Simulation summary

When an In atom (neighbours O at 2.12, 2.16, 2.17, 2.25, 2.38 and 2.39 Å; nearest metal Zn at 3.20 Å; 4.92 Å from the defect) at an O vacancy (charge +1; the missing O was bonded to 1 Ga and 3 Zn; nearest metals Zn at 1.8 Å, Zn at 1.9 Å, Zn at 2.6 Å, Ga at 3.0 Å and In at 3.4 Å) in amorphous InGaZnO4 is calculated with HSE06 on r2SCAN geometries (remark: not checked against measurements; a learned potential made the glass; this method's Ga and In couplings were 30 to 70% too small in two measured radicals; the isotropic part lacks core polarization; this form is never the stable one in HSE06), the ¹¹⁵In isotropic hyperfine coupling constant is 53.4 MHz, the A_min(¹¹⁵In) (hyperfine principal value of smallest magnitude) is 52.9 MHz, the ¹¹⁵In hyperfine interaction along the principal axis of second-strongest coupling is 53.0 MHz and the ¹¹⁵In hyperfine coupling tensor principal component (largest in magnitude) is 54.4 MHz.
When an O atom (bonded to 1 Ga and 3 Zn; to 1 Ga and 2 Zn without the defect; 3.02 Å from the defect) at an O vacancy (charge 0; the missing O was bonded to 4 Zn; nearest metals Zn at 1.5 Å, Zn at 1.5 Å, Zn at 1.8 Å, Ga at 2.9 Å and Zn at 3.0 Å) in amorphous oxide of Ga and Zn in the atomic ratio 1:2 is calculated with HSE06 on r2SCAN geometries (remark: such values missed their lab check; a learned potential made the glass), the C_Q(¹⁷O) is 2.21 MHz.
We ran r2SCAN on HSE06 geometries on a Fe_i center in α-aluminium oxide in R-3c (charge +3, spin 1/2, about Ci symmetry, nucleus: O with 1 Fe at 1.88 Å and 4 Al at 1.91 to 2.15 Å, 1.88 Å from the atom with the most spin, mean of 2 alike) and found that its ¹⁷O quadrupolar coupling constant CQ is -3.06 MHz and its atomic spin population (Voronoi partitioning) is 0.009 electrons.
When a neutral B atom interacting with a neutral W atom in vacuum (lowest electronic state found, the interaction energy over the bare nuclei's repulsion) is calculated with scalar-relativistic r2SCAN (remark: not checked against measurements; lacks spin-orbit coupling, which matters here), the screening function of the repulsive pair potential at 0.7 Å is 0.0247, the screening function of the repulsive pair potential at 0.8 Å is 0.0166, the screening function of the repulsive pair potential at 0.9 Å is 0.0111, the screening function of the repulsive pair potential at 1 Å is 0.00732, the screening function of the repulsive pair potential at 1.1 Å is 0.00473 and the screening function of the repulsive pair potential at 1.2 Å is 0.00295.
We ran HSE06 ΔSCF on r2SCAN+rVV10 geometries on a surface Ge atom (bonded to 3 Ge, and to Si of the adsorbate; 0.1 Å above the adsorbate-free surface's top heavy atom) beside the adsorbed product of the step Ge-H* + SiMe3(NMe2) → Ge-SiMe3* + HNMe2 on H/Ge(100)-(2×1) (1 ML, one H per dimer atom) (coverage 0.78 per nm²) (remark: its lab check passed, but had no case like this; a 3p hole stands in for the 3d one; the product may have lower forms) and found that its Ge 3d5/2 XPS peak position on a binding-energy scale zeroed at the adsorbate-free surface's vacuum level and calibrated with one measured line is 33.57 eV and its germanium 3d5/2 core-electron binding energy shift (ΔCEBE) from the same level in the substrate is -0.14 eV.
We ran HSE06+D3(BJ) on V_O near the interface of amorphous HfO2 deposited on monolayer WS2 (3.2 Å into the amorphous HfO2 from interface 1, at a site bonded to 3 Hf) (remark: one site in one model; shallow levels aren't counted; a lower structure may be missing) and found that its stable charge q (EF at the ML WS2 VBM) is 2 e and its stable charge state with the Fermi level at the conduction band minimum of monolayer WS2 is 1 e.
When N_O–C_O in quartz (silicon(IV) oxide) in P3_221 (charge 0, spin 1/2, about C1 symmetry, nucleus: C with 1 N at 1.45 Å and 2 Si at 1.86 to 1.87 Å, part of the defect and with the most spin) is calculated with HSE06, the ¹³C Fermi contact term a is 69.0 MHz, the axial component b of the carbon-13 hyperfine tensor (A∥ = a + 2b) is 61.7 MHz, the atomic spin population (Voronoi partitioning) is 0.667 electrons, the PAW-sphere s spin population of the atom is 0.021 electrons and the spin-up minus spin-down p occupation in the atom's PAW sphere is 0.329 electrons.
We ran DD-RSH-CAM on a Cr_i center in zinc-blende gallium(III) antimonide (remark: a lower state may be missing; a further charge may be stable; this method missed its lab check) and found that its highest stable charge q is 1 e and its lowest thermodynamically stable charge state is 0.00 e.
We ran harmonic transition-state theory on optB88-vdW//rev-vdW-DF2 on IrCl3* dissociation to IrCl2* + Cl* at the (111) surface of iridium (remark: the same calculation in rev-vdW-DF2 missed its lab check on barriers; a bond is so stretched that an adsorbate may be little more than its pieces; it probably has a faster way to split) and found that its log10 of the reverse rate constant in s⁻¹ at 300 °C, per site at unit coverages is 6.6.
When a free-standing (110) slab, 1.05 nm thick, of RuAl (ruthenium monoaluminide) in Pm-3m (5 atomic layers, with 7.9 N atoms/nm² adsorbed in an ordered layer on the top face) is calculated with r2SCAN (remark: magnetic here, unlike the bulk, perhaps spuriously; functionals differ widely on its moments), the DOS at EF per conductor atom is 0.775 states/(eV atom).
When the reaction AlH(CH3)2F* + RhF5* → Rh(CH3)F5* + AlH(CH3)F* on the Al/Rh-terminated RhAl(110) surface is calculated with harmonic transition-state theory on optB88-vdW//rev-vdW-DF2 (remark: the same calculation in rev-vdW-DF2 missed its lab check on barriers; a pose with a barely broken bond is lower; only an estimate, as no saddle converged), the log10 of the forward rate constant in site⁻¹ s⁻¹ at 200 °C and unit coverages is 0.5, the log10 of the forward rate constant in site⁻¹ s⁻¹ at 300 °C and unit coverages is 2.4 and the log10 of the forward rate constant in site⁻¹ s⁻¹ at 400 °C and unit coverages is 3.7.
When wurtzite Al0.83Sc0.17N with Gd on 4.17% of the cation sites (stress-free, one quasi-random Al38Sc8Gd2N48 cell, uniform polarization reversal through the layered hexagonal structure) is calculated with r2SCAN+rVV10, the spontaneous polarization Ps (half the switched charge along c) is 120.8 μC cm⁻², the average anion displacement relative to the cations is 1.138 Å and the average dynamical charge per anion along the switching path is -2.98 e.
When the ClF3/NiSi(010) adsorption system, bare substrate, Pnma axes with b < a and b < c (coverage 0.89 per nm², reacted: split into Cl (on Si) and 3 × F (on Si), 3 Cl-F bonds opened) is calculated with vdW-DF2 (remark: the thin slab distorts; the surface is metastable, as it has a lower form), the shortest bond from adsorbate F to surface Si is 1.63 Å.
We ran RPBE//rev-vdW-DF2 on CH3CCH adsorbed on Ru(0001) (remark: the same calculation in rev-vdW-DF2 missed its lab check) and found that its adsorption energy, with more negative values meaning stronger binding is -2.11 eV and its reaction energy of formation from gaseous CH4 and gaseous H2 is 2.86 eV.
We ran B3LYP-D4/C-PCM on the fifth intermediate in the aqueous cleavage of the Si-N bond of Si(NH2)2F-NHSiH3 (a cluster model of silicon nitride) by H2F3⁻ (3 further explicit waters, etchant at 1 mol/L, associative path; at this point: adduct) and found that its length of the Si–N bond to the leaving group is 1.963 Å, its Si–O distance to the incoming group is 1.704 Å and its angle between the newly bound group and the leaving group at the reaction center is 92 degrees.
When the (201) surface of HfSi in Pnma (outer planes as cut: HfSi/Si/Si/HfSi at depths of 0.0/0.6/0.9/1.6 Å, axes: 6.9 × 3.8 × 5.2 Å) is calculated with r2SCAN+rVV10//rev-vdW-DF2 (remark: not checked against measurements), the electron work function is 4.0 eV.